First-principles data

Compound	System	Theory	Remark	Grafting energy per molecule from the vapour onto the ungrafted surface (favourable when negative) [eV]
uncoated TiN(100) substrate	ordered monolayer of the carboxylic acid C13H23F3O2 (R-COOH → RCOO* + ½ H2, R = 12,12,12-trifluorododecyl), molecules packed at 4.48 per nm², 2 to a cell	optB88-vdW on rev-vdW-DF2 geometries	not checked against measurements	-3.88
uncoated MgO(100) substrate	ordered monolayer of the sulfonic acid C18H38O3S (R-SO3H → RSO3* + H*, R = octadecyl, H* on a surface anion), molecules packed at 4.55 per nm², 2 to a cell	BEEF-vdW on rev-vdW-DF2 geometries	not checked against measurements	-2.74